## wurtzite AlN (space group P63mc), Ir atom occupying an Al lattice site, charge -1, spin 3/2, about C3v symmetry, nucleus: Al with 4 N at 1.84 to 1.91 Å, 3.01 Å from the atom with the most spin, mean of 3 alike
PBEsol on HSE06 geometries results
remark: the isotropic part lacks core polarization
isotropic hyperfine parameter a for ²⁷Al: 5.09 MHz
²⁷Al anisotropic hyperfine constant b (A∥ = a + 2b): 0.54 MHz